DFT-PBEsol predicts that the neutral point defect V_Sr (site 2 of 2) in Sr₃TiAl₂O₉ (strontium titanium aluminum oxide) (No. 164) (45-atom supercell, referenced to the pure elements) has a formation energy of 9.40 eV.
r2SCAN+D3(BJ) predicts that the neutral point defect V_O (2-fold site) in CaP₂O₄H₄ (No. 15) (44-atom supercell, referenced to the pure elements) has a formation energy of 4.33 eV.
N12 gives a neutral B interstitial in NiSb2 (Pa-3) (24-atom cell, Ni-rich) (remark: doubtful: it includes the strain energy of another functional's geometry) a formation energy of 1.21 eV.
DFT-PBEsol predicts that a neutral Ti vacancy in TiW6 (R-3m) (28-atom cell, Ti-rich) has a formation energy of 4.56 eV.
hybrid DFT (HSE06) predicts that the neutral point defect Ru_Si in Ru₂Si (ruthenium silicide) (No. 12) (silicon-rich, 36 atoms/cell) (remark: doubtful: it includes the strain energy of another functional's geometry) has a formation energy of 4.04 eV.
DFT-PBEsol predicts that the neutral point defect V_Zn in Sc-Ir-Pt-Zn compound Sc₄IrPt₂Zn (No. 166) (32-atom supercell, referenced to the pure elements) has a formation energy of 0.55 eV.
OFR2 gives the neutral point defect V_Sr in Sr-Rh-Pt compound Sr₂Rh₃Pt (No. 166) (24-atom supercell, referenced to the pure elements) (remark: doubtful: it includes the strain energy of another functional's geometry) a formation energy of 3.12 eV.
SG4 predicts that the neutral point defect Hᵢ in CsPd₂F₅ (cesium palladium fluoride) (No. 15) (32-atom supercell, referenced to the pure elements) (remark: doubtful: it includes the strain energy of another functional's geometry) has a formation energy of -0.61 eV.
PET-OMat-S (machine-learned potential) predicts that the neutral point defect Ga_Al (site 1 of 2) in ordered Ga₀.₅Al₀.₅Sb (No. 21) (24-atom supercell, referenced to the pure elements) has a formation energy of 0.01 eV.
PET-OMat-S (machine-learned potential) gives the neutral point defect Te_Zr (next to 12 Zr) in Zr₇Te (zirconium telluride) (No. 225) (zirconium-rich, 32 atoms/cell) a formation energy of -0.02 eV.
BEEF-vdW gives the neutral point defect Cu_Zn in Cu₂ZnGaTe₄ (copper zinc gallium telluride) (No. 121) (32-atom supercell, referenced to the pure elements) (remark: doubtful: it includes the strain energy of another functional's geometry) a formation energy of 0.70 eV.
DFT-PBEsol predicts that the neutral point defect Snᵢ in Sr-Mn-Sn compound SrMnSn (No. 129) (24-atom supercell, referenced to the pure elements) has a formation energy of 1.67 eV.
r2SCAN+D3(BJ) predicts that the neutral point defect V_Ag (next to 10 Ag and 2 Al) in Ag-Al compound Ag₇Al (No. 12) (silver-rich, 32 atoms/cell) has a formation energy of 0.95 eV.
mBEEF gives the neutral point defect V_Cl in Y₃O₄Cl (No. 63) (32-atom supercell, referenced to the pure elements) (remark: doubtful: it includes the strain energy of another functional's geometry) a formation energy of 4.66 eV.
DFT-PBEsol predicts that a neutral Cu-on-Al antisite in ScCu9Al2 (C2/m) (36-atom cell, from the pure elements) has a formation energy of 0.86 eV.
hybrid DFT (HSE06) predicts that the neutral point defect V_In (site 3 of 5) in ordered In₀.₆₂₅Ga₀.₁₂₅Al₀.₂₅As (No. 6) (32-atom supercell, referenced to the pure elements) (remark: doubtful: it includes the strain energy of another functional's geometry) has a formation energy of 4.05 eV.
PET-OMat-S (machine-learned potential) predicts that the neutral point defect Vac_V in vanadium(II) sulfide (No. 187) (sulfur-rich, 36 atoms/cell) has a formation energy of -0.89 eV.
optB88-vdW gives a neutral Pd vacancy (site 3 of 3) in Sr2CaPd4Sb3 (P-4m2) (30-atom cell, from the pure elements) (remark: doubtful: it includes the strain energy of another functional's geometry) a formation energy of 0.55 eV.
DFT (r2SCAN) gives a neutral Bi vacancy (site 2 of 2) in Ca3BiO6 (R-3) (40-atom cell, from the pure elements) (remark: doubtful: two programs disagree under PBEsol) a formation energy of 4.25 eV.
DFT-PBEsol gives the neutral point defect V_Ni in YNiB₄ (yttrium nickel boride) (No. 139) (24-atom supercell, referenced to the pure elements) a formation energy of 2.95 eV.
r2SCAN+SOC predicts that the neutral point defect V_Si (9-fold site) in YRh₆Si₄ (yttrium rhodium silicide) (No. 187) (33-atom supercell, referenced to the pure elements) (remark: doubtful: it includes the strain energy of another functional's geometry) has a formation energy of 4.43 eV.
PET-OMat-S (machine-learned potential) gives a neutral Ru-on-Ni antisite in Y2RuNiGa4 (Amm2) (32-atom cell, from the pure elements) a formation energy of 0.49 eV.
DFT (r2SCAN) gives the neutral point defect Y_Al in Y-Cu-Ga-Al compound Y₃CuGa₂Al₃ (No. 157) (27-atom supercell, referenced to the pure elements) a formation energy of 1.69 eV.
hybrid DFT (HSE06) gives a neutral La vacancy in La4Te7 (Cmm2) (33-atom cell, La-rich) (remark: doubtful: it includes the strain energy of another functional's geometry) a formation energy of 5.23 eV.